Within PBEsol on rescaled r²SCAN geometries, a freestanding (110) thin film (t = 2.94 nm) of molybdenum disilicide [I4/mmm] (13 layers of atoms, upper face decorated with ordered nitrogen adatoms (5.6 nm⁻²), J ∥ [1-10], T = 300 K) (remark: not checked against measurements) is found to have a ballistic conductance per unit width at E − EF = -0.2 eV of 5.86 G₀/nm, a ballistic conductance per unit width at E − EF = -0.1 eV of 4.96 G₀/nm, a ballistic conductance per unit width at E − EF = +0.1 eV of 8.17 G₀/nm and a ballistic conductance per unit width at E − EF = +0.2 eV of 8.45 G₀/nm.
A freestanding (112) thin film (t = 3.05 nm) of Al3Hf [I4/mmm] (D0_22, 13 atomic layers thick, T = 300 K, transport along [1-10]) was studied in PBEsol on rescaled r²SCAN geometries (remark: not checked against measurements), where its ballistic conductance per unit width at E − EF = -0.2 eV equals 12.5 G₀/nm, its ballistic conductance per unit width at E − EF = -0.1 eV equals 11.9 G₀/nm, its ballistic conductance per unit width at E − EF = +0.1 eV equals 11.7 G₀/nm and its ballistic conductance per unit width at E − EF = +0.2 eV equals 10.6 G₀/nm.
A freestanding (001) thin film (t = 1.75 nm) of dinickel silicide [Pnma] ([010] transport at 300 K, 30 atomic layers, two Ni-terminated surfaces with an as-cut outer Ni–Si interlayer distance of 0.64 Å) was studied in PBEsol on rescaled r²SCAN geometries (remark: not checked against measurements), where its ballistic-limit G/W equals 12.6 G₀/nm, its ballistic conductance per unit cross-sectional area equals 0.557 ×10¹⁵ S/m², its specific ballistic conductance (G/A) divided by its bulk value equals 0.844 and its bulk-normalized conductivity (CRTA, same τ as bulk) equals 0.687.
A freestanding (001) thin film (t = 5.38 nm) of zirconium trialuminide [I4/mmm] (D0₂₃, 37 layers, double-sided Al termination with the cleavage plane 2.14 Å above the next Al/Zr layer, 300 K, conduction along [110]) was studied in PBEsol on rescaled r²SCAN geometries (remark: not checked against measurements), where its ballistic conductance per unit width at E − EF = -0.2 eV equals 28.1 G₀/nm, its ballistic conductance per unit width at E − EF = -0.1 eV equals 29.4 G₀/nm, its ballistic conductance per unit width at E − EF = +0.1 eV equals 31.4 G₀/nm and its ballistic conductance per unit width at E − EF = +0.2 eV equals 32.4 G₀/nm.
A freestanding (110) thin film (t = 1.12 nm) of tungsten [Im-3m] (5 layers of atoms, upper face decorated with ordered hydrogen adatoms (7 nm⁻²), J ∥ [001], T = 300 K) was studied in PBEsol on rescaled r²SCAN geometries (remark: not checked against measurements), where its ballistic conductance per unit width at E − EF = -0.2 eV equals 13.8 G₀/nm, its ballistic conductance per unit width at E − EF = -0.1 eV equals 14.5 G₀/nm, its ballistic conductance per unit width at E − EF = +0.1 eV equals 16.5 G₀/nm and its ballistic conductance per unit width at E − EF = +0.2 eV equals 16.7 G₀/nm.
A freestanding (100) thin film (t = 1.94 nm) of iridium monosilicide [Pnma] ([010] transport at 300 K, 21 atomic layers, two Si-terminated surfaces with an as-cut outer Si–Ir interlayer distance of 1.00 Å) was studied in RPBE on rescaled r²SCAN geometries (remark: not checked against measurements), where its ballistic conductance per unit width at E − EF = -0.2 eV equals 15.2 G₀/nm, its ballistic conductance per unit width at E − EF = -0.1 eV equals 16.5 G₀/nm, its ballistic conductance per unit width at E − EF = +0.1 eV equals 15.1 G₀/nm and its ballistic conductance per unit width at E − EF = +0.2 eV equals 13.9 G₀/nm.
Within DFT-r2SCAN, a freestanding (10-10) thin film (t = 1.61 nm) of tantalum disilicide [P6222] (23 atomic layers, symmetric Si termination, as-cut d12 = 0.66 Å to the subsurface Si layer, T = 300 K, I ∥ [1-210]) (remark: not checked against measurements) is found to have a ballistic-limit G/W of 5.03 G₀/nm, a ballistic conductance per unit cross-sectional area of 0.242 ×10¹⁵ S/m², a specific ballistic conductance (G/A) divided by its bulk value of 0.649 and a bulk-normalized conductivity (CRTA, same τ as bulk) of 0.398.
A freestanding (111) thin film (t = 3 nm) of cobalt [Fm-3m] (15-monolayer film, J ∥ [10-1], 300 K) was studied in DFT-PBEsol (remark: not checked against measurements), where its ballistic conductance per unit width at E − EF = -0.2 eV equals 46.7 G₀/nm, its ballistic conductance per unit width at E − EF = -0.1 eV equals 48.6 G₀/nm, its ballistic conductance per unit width at E − EF = +0.1 eV equals 52.8 G₀/nm and its ballistic conductance per unit width at E − EF = +0.2 eV equals 55.8 G₀/nm.
A free-standing 1.09 nm thick (112) film of NbP [I41md] (10 atomic layers, unlike faces with the top one Nb-terminated, with 3.4 O atoms/nm² adsorbed in an ordered layer on the top face, 300 K, current along [1-10]) was studied in PBEsol + non-self-consistent spin-orbit coupling on rescaled r²SCAN geometries (remark: not checked against measurements), where its ballistic conductance per unit width at E − EF = -0.2 eV equals 1.66 G₀/nm, its ballistic conductance per unit width at E − EF = -0.1 eV equals 1.80 G₀/nm, its ballistic conductance per unit width at E − EF = +0.1 eV equals 2.21 G₀/nm and its ballistic conductance per unit width at E − EF = +0.2 eV equals 3.26 G₀/nm.
A free-standing 1.07 nm thick (100) film of Cu [Fm-3m] (6 atomic layers, with 7.8 Cl atoms/nm² adsorbed in an ordered layer on the top face, 300 K, current along [011]) was studied in PBEsol on rescaled r²SCAN geometries (remark: not checked against measurements), where its ballistic conductance per unit width at E − EF = -0.2 eV equals 11.9 G₀/nm, its ballistic conductance per unit width at E − EF = -0.1 eV equals 10.9 G₀/nm, its ballistic conductance per unit width at E − EF = +0.1 eV equals 10.3 G₀/nm and its ballistic conductance per unit width at E − EF = +0.2 eV equals 12.6 G₀/nm.
Within RPBE on rescaled r²SCAN geometries, a freestanding (110) thin film (t = 0.36 nm) of Al2Sc [Fd-3m] (thickness 3 atomic layers, two Al-terminated surfaces, T = 300 K, I ∥ [1-10]) (remark: not checked against measurements) is found to have a ballistic-limit G/W of 3.53 G₀/nm, a ballistic conductance per unit cross-sectional area of 0.758 ×10¹⁵ S/m², a specific ballistic conductance (G/A) divided by its bulk value of 1.42, a bulk-normalized conductivity (CRTA, same τ as bulk) of 1.36 and a G↑/(G↑ + G↓) in the ballistic limit (↑ = majority spin) of 53 %.
A free-standing 0.65 nm thick (110) film of Ru2Al3 [I4/mmm] (3 atomic layers, 300 K, current along [1-1-1]) was studied in RPBE on rescaled r²SCAN geometries (remark: not checked against measurements), where its ballistic conductance per unit width at E − EF = -0.2 eV equals 3.89 G₀/nm, its ballistic conductance per unit width at E − EF = -0.1 eV equals 4.33 G₀/nm, its ballistic conductance per unit width at E − EF = +0.1 eV equals 4.31 G₀/nm and its ballistic conductance per unit width at E − EF = +0.2 eV equals 4.31 G₀/nm.
A free-standing 0.66 nm thick (101) film of Pt2Si [I4/mmm] (6 atomic layers, both faces Pt-terminated and cut 0.82 Å above the next Si layer, 300 K, current along [1-1-1]) was studied in PBEsol on rescaled r²SCAN geometries (remark: not checked against measurements), where its ballistic conductance per unit width at E − EF = -0.2 eV equals 4.09 G₀/nm, its ballistic conductance per unit width at E − EF = -0.1 eV equals 4.18 G₀/nm, its ballistic conductance per unit width at E − EF = +0.1 eV equals 4.29 G₀/nm and its ballistic conductance per unit width at E − EF = +0.2 eV equals 4.71 G₀/nm.
A free-standing 0.73 nm thick (100) film of PtAl [P213] (6 atomic layers, both faces Al/Pt-terminated and cut 0.92 Å above the next Al/Pt layer, with 4.2 N atoms/nm² adsorbed in an ordered layer on the top face, 300 K, current along the more conductive in-plane <100> axis) was studied in PBEsol + non-self-consistent spin-orbit coupling on rescaled r²SCAN geometries (remark: not checked against measurements), where its ballistic-limit G/W equals 3.20 G₀/nm, its ballistic conductance per unit cross-sectional area equals 0.340 ×10¹⁵ S/m², its specific ballistic conductance (G/A) divided by its bulk value equals 1.72, its bulk-normalized conductivity (CRTA, same τ as bulk) equals 1.49 and its ballistic conductance relative to the clean film along the same crystal direction equals 0.760.
A free-standing 0.92 nm thick (100) film of Mo3Si [Pm-3n] (7 atomic layers, both faces Mo/Si-terminated, 300 K, current along the more conductive in-plane <100> axis) was studied in PBEsol + non-self-consistent spin-orbit coupling on rescaled r²SCAN geometries (remark: not checked against measurements), where its ballistic-limit G/W equals 8.37 G₀/nm, its ballistic conductance per unit cross-sectional area equals 0.712 ×10¹⁵ S/m², its specific ballistic conductance (G/A) divided by its bulk value equals 0.885 and its bulk-normalized conductivity (CRTA, same τ as bulk) equals 0.567.
Within DFT-r2SCAN, a free-standing 1.05 nm thick (11-20) film of Pd2Al3 [P-3m1] (5 atomic layers, 300 K, current along [1-100]) (remark: not checked against measurements) is found to have a ballistic-limit G/W of 6.56 G₀/nm, a ballistic conductance per unit cross-sectional area of 0.482 ×10¹⁵ S/m², a specific ballistic conductance (G/A) divided by its bulk value of 0.880 and a bulk-normalized conductivity (CRTA, same τ as bulk) of 0.535.
Within RPBE on rescaled r²SCAN geometries, a freestanding (10-11) thin film (t = 0.42 nm) of rhenium [P63/mmc] (4 atomic layers, both surfaces Re-terminated and cleaved 0.35 Å above the next layer, T = 300 K, transport along [11-2-3]) (remark: not checked against measurements) is found to have a ballistic-limit G/W of 4.93 G₀/nm, a ballistic conductance per unit cross-sectional area of 0.900 ×10¹⁵ S/m², a specific ballistic conductance (G/A) divided by its bulk value of 0.652 and a bulk-normalized conductivity (CRTA, same τ as bulk) of 0.277.
A freestanding (001) thin film (t = 1.83 nm) of zirconium disilicide [Cmcm] (10-monolayer film, J ∥ [100], 300 K) was studied in RPBE on rescaled r²SCAN geometries (remark: not checked against measurements), where its ballistic-limit G/W equals 5.57 G₀/nm, its ballistic conductance per unit cross-sectional area equals 0.234 ×10¹⁵ S/m², its specific ballistic conductance (G/A) divided by its bulk value equals 0.686 and its bulk-normalized conductivity (CRTA, same τ as bulk) equals 0.434.
A freestanding (100) thin film (t = 1.28 nm) of nickel monosilicide [Pnma] (atomic layers: 20, termination: Si on Ni (both surfaces), as-cut outer layer spacing: 0.87 Å, adsorbate: N (ordered, top surface), coverage: 5.4 atoms/nm², temperature: 300 K, current direction: [001]) was studied in RPBE on rescaled r²SCAN geometries (remark: not checked against measurements; partly reconstructed from the ideal cut; functionals differ widely on its moments), where its ballistic-limit G/W equals 5.03 G₀/nm, its ballistic conductance per unit cross-sectional area equals 0.300 ×10¹⁵ S/m², its specific ballistic conductance (G/A) divided by its bulk value equals 0.612, its bulk-normalized conductivity (CRTA, same τ as bulk) equals 0.277 and its ballistic conductance relative to the clean film along the same crystal direction equals 0.820.
Within PBEsol + non-self-consistent spin-orbit coupling on rescaled r²SCAN geometries, a freestanding (10-10) thin film (t = 0.71 nm) of ditantalum nitride [P-3m1] (8 atomic layers, symmetric Ta termination, as-cut d12 = 0.89 Å to the subsurface Ta layer, T = 300 K, I ∥ [1-210]) (remark: not checked against measurements; functionals differ widely on its moments) is found to have a ballistic conductance per unit width at E − EF = -0.2 eV of 7.74 G₀/nm, a ballistic conductance per unit width at E − EF = -0.1 eV of 8.38 G₀/nm, a ballistic conductance per unit width at E − EF = +0.1 eV of 6.13 G₀/nm and a ballistic conductance per unit width at E − EF = +0.2 eV of 6.67 G₀/nm.
A freestanding (11-20) thin film (t = 0.43 nm) of Al3Ir [P63/mmc] (2-monolayer film, J ∥ [0001], 300 K) was studied in PBEsol on rescaled r²SCAN geometries (remark: not checked against measurements), where its ballistic conductance per unit width at E − EF = -0.2 eV equals 2.89 G₀/nm, its ballistic conductance per unit width at E − EF = -0.1 eV equals 2.79 G₀/nm, its ballistic conductance per unit width at E − EF = +0.1 eV equals 3.74 G₀/nm and its ballistic conductance per unit width at E − EF = +0.2 eV equals 3.64 G₀/nm.
Within DFT-r2SCAN, a freestanding (100) thin film (t = 1.79 nm) of tantalum carbide [Fm-3m] (8-monolayer film, J ∥ [001], 300 K) (remark: not checked against measurements) is found to have a ballistic conductance per unit width at E − EF = -0.2 eV of 20.3 G₀/nm, a ballistic conductance per unit width at E − EF = -0.1 eV of 21.1 G₀/nm, a ballistic conductance per unit width at E − EF = +0.1 eV of 22.6 G₀/nm and a ballistic conductance per unit width at E − EF = +0.2 eV of 23.2 G₀/nm.
Within PBEsol + non-self-consistent spin-orbit coupling, a free-standing 1.13 nm thick (111) film of Pt [Fm-3m] (5 atomic layers, with 7.5 H atoms/nm² adsorbed in an ordered layer on the top face, 300 K, current along [10-1]) (remark: not checked against measurements) is found to have a ballistic-limit G/W of 19.6 G₀/nm, a ballistic conductance per unit cross-sectional area of 1.34 ×10¹⁵ S/m², a specific ballistic conductance (G/A) divided by its bulk value of 0.760, a bulk-normalized conductivity (CRTA, same τ as bulk) of 0.541 and a ballistic conductance relative to the clean film along the same crystal direction of 0.855.
A free-standing 0.87 nm thick (111) film of TiSi2 [Fddd] (with a the shortest axis and c the longest, 14 atomic layers, both faces Si-terminated and cut 0.28 Å above the next Si layer, with 4.4 H atoms/nm² adsorbed in an ordered layer on the top face, 300 K, current along [10-1]) was studied in PBEsol on rescaled r²SCAN geometries (remark: not checked against measurements), where its ballistic-limit G/W equals 3.80 G₀/nm, its ballistic conductance per unit cross-sectional area equals 0.340 ×10¹⁵ S/m², its specific ballistic conductance (G/A) divided by its bulk value equals 0.581 and its bulk-normalized conductivity (CRTA, same τ as bulk) equals 0.355.
Within RPBE on rescaled r²SCAN geometries, a freestanding (111) thin film (t = 0.38 nm) of tantalum nitride [Fm-3m] (thickness 3 atomic layers, two Ta-terminated surfaces, T = 300 K, I ∥ [10-1]) (remark: not checked against measurements) is found to have a ballistic conductance per unit width at E − EF = -0.2 eV of 4.85 G₀/nm, a ballistic conductance per unit width at E − EF = -0.1 eV of 5.11 G₀/nm, a ballistic conductance per unit width at E − EF = +0.1 eV of 5.62 G₀/nm and a ballistic conductance per unit width at E − EF = +0.2 eV of 5.85 G₀/nm.
Within PBEsol + non-self-consistent spin-orbit coupling on rescaled r²SCAN geometries, a free-standing 1.04 nm thick (0001) film of Pt2Al3 [P-3m1] (10 atomic layers, both faces Al-terminated and cut 0.97 Å above the next Pt layer, 300 K, current along [1-100]) (remark: not checked against measurements) is found to have a ballistic-limit G/W of 5.93 G₀/nm, a ballistic conductance per unit cross-sectional area of 0.443 ×10¹⁵ S/m², a specific ballistic conductance (G/A) divided by its bulk value of 0.934 and a bulk-normalized conductivity (CRTA, same τ as bulk) of 0.937.
Within PBEsol on rescaled r²SCAN geometries, a freestanding (100) thin film (t = 0.2 nm) of triniobium aluminide [Pm-3n] (thickness 1 atomic layer, Al/Nb-terminated on both sides, T = 300 K, transport along the more conducting of the in-plane <100> axes) (remark: not checked against measurements; functionals differ widely on its moments) is found to have a ballistic conductance per unit width at E − EF = -0.2 eV of 3.39 G₀/nm, a ballistic conductance per unit width at E − EF = -0.1 eV of 2.97 G₀/nm, a ballistic conductance per unit width at E − EF = +0.1 eV of 3.25 G₀/nm and a ballistic conductance per unit width at E − EF = +0.2 eV of 3.72 G₀/nm.
Within PBEsol on rescaled r²SCAN geometries, a freestanding (0001) thin film (t = 1.08 nm) of osmium [P63/mmc] (5 layers of atoms, upper face decorated with ordered fluorine adatoms (7.7 nm⁻²), J ∥ [1-100], T = 300 K) (remark: not checked against measurements) is found to have a ballistic conductance per unit width at E − EF = -0.2 eV of 17.2 G₀/nm, a ballistic conductance per unit width at E − EF = -0.1 eV of 17.5 G₀/nm, a ballistic conductance per unit width at E − EF = +0.1 eV of 18.4 G₀/nm and a ballistic conductance per unit width at E − EF = +0.2 eV of 19.0 G₀/nm.
A freestanding (0001) thin film (t = 2.99 nm) of ruthenium [P63/mmc] (14 layers of atoms, upper face decorated with ordered hydrogen adatoms (7.9 nm⁻²), J ∥ [1-100], T = 300 K) was studied in PBEsol on rescaled r²SCAN geometries (remark: not checked against measurements), where its ballistic conductance per unit width at E − EF = -0.2 eV equals 51.5 G₀/nm, its ballistic conductance per unit width at E − EF = -0.1 eV equals 52.8 G₀/nm, its ballistic conductance per unit width at E − EF = +0.1 eV equals 55.1 G₀/nm and its ballistic conductance per unit width at E − EF = +0.2 eV equals 55.4 G₀/nm.
Within PBEsol + non-self-consistent spin-orbit coupling on rescaled r²SCAN geometries, a freestanding (001) thin film (t = 1.84 nm) of palladium monosilicide [Pnma] ([100] transport at 300 K, 24 atomic layers, two Si-terminated surfaces with an as-cut outer Si–Pd interlayer distance of 0.73 Å) (remark: not checked against measurements) is found to have a ballistic-limit G/W of 10.2 G₀/nm, a ballistic conductance per unit cross-sectional area of 0.432 ×10¹⁵ S/m², a specific ballistic conductance (G/A) divided by its bulk value of 0.719 and a bulk-normalized conductivity (CRTA, same τ as bulk) of 0.572.
Within DFT-r2SCAN, a freestanding (110) thin film (t = 2.95 nm) of tungsten disilicide [I4/mmm] (13-monolayer film, J ∥ [1-10], 300 K) (remark: not checked against measurements) is found to have a ballistic-limit G/W of 8.41 G₀/nm, a ballistic conductance per unit cross-sectional area of 0.221 ×10¹⁵ S/m², a specific ballistic conductance (G/A) divided by its bulk value of 1.68 and a bulk-normalized conductivity (CRTA, same τ as bulk) of 0.831.
A freestanding (110) thin film (t = 0.63 nm) of platinum dialuminide [Fm-3m] (3-monolayer film, J ∥ [001], 300 K) was studied in PBEsol on rescaled r²SCAN geometries (remark: not checked against measurements), where its ballistic conductance per unit width at E − EF = -0.2 eV equals 5.50 G₀/nm, its ballistic conductance per unit width at E − EF = -0.1 eV equals 6.64 G₀/nm, its ballistic conductance per unit width at E − EF = +0.1 eV equals 6.55 G₀/nm and its ballistic conductance per unit width at E − EF = +0.2 eV equals 5.62 G₀/nm.